* manganese disulphide (I-42d, no. 122): r²SCAN+rVV10 ΔE_f -0.39 eV atom⁻¹; vs lab value: MnS2 (Pa-3): formation enthalpy = -224 kJ/mol, or -0.774 eV/atom (298 K)
* PrZrCl7 (P-1, no. 2): r²SCAN+rVV10 ΔE_f -2.40 eV atom⁻¹
* Fe6BP2 (P-62m): revTPSS ΔE_f -0.43 eV atom⁻¹
* Ta7S12 (C2/m, no. 12): r²SCAN+rVV10 ΔE_f -1.24 eV atom⁻¹
* Ag4Se (P4/nmm): r²SCAN+rVV10 ΔE_f -0.06 eV atom⁻¹
* LaPd6Si3 (Pnma, no. 62): r²SCAN ΔE_f -0.78 eV atom⁻¹
* Cu3Ga2P4 (P3m1, no. 156): r²SCAN+rVV10 ΔE_f -0.26 eV atom⁻¹
* Sc2SnSe5 (C2/m): r²SCAN+rVV10 ΔE_f -1.36 eV atom⁻¹